First-principles data

rev-vdW-DF2 gives Si2H6/CO-covered δ-Ni2Si(100) (b < a < c, Ni-terminated, 5.7 CO/nm²) (1.05 nm² cell) (remark: an adsorbate has partly split; it may split as it lands) a shortest bond from adsorbate Si to surface Ni of 2.32 Å, a shortest bond from adsorbate Si to surface Si of 2.69 Å, a shortest bond from adsorbate H to surface Ni of 1.53 Å, a longest Si-H bond length within the adsorbate of 1.78 Å and a Si-Si bond length within the adsorbate of 2.92 Å.